Simulation summary

- Sb2Se2Te (R3m), S_Te, substitution level 1/7: r2SCAN+D3(BJ) energy of substitution -0.18 eV
- B5P2As2Sb (Imm2), Ga substituting for B (next to 2 As and 2 Sb), 1 in 25: LDA (remark: doubtful: it includes the strain energy of another functional's geometry) energy of substitution 1.26 eV
- HgInCl (I4/mmm), Cd_In, substitution level 1/10: rVV10 energy of substitution 0.68 eV
- Sn2GeS2Se4 (C2/m), Bi_Sn, substitution level 1/6: vdW-DF2 (remark: doubtful: it includes the strain energy of another functional's geometry) energy of substitution 0.74 eV